DFT results

Within RPBE + dilute-defect thermodynamics, Pd₂Si (dipalladium silicide) (No. 189) (Pd-rich by 0.2 at.%) (remark: the same calculation in r2SCAN missed its lab check on diffusion in compounds; may not be converged with the cell's size; the crystal distorts easily, so it may depend on the cell) is found to have an apparent c-axis diffusion activation energy at 300 °C, Pd antisite–vacancy complex mechanism, formation plus migration of 0.58 eV.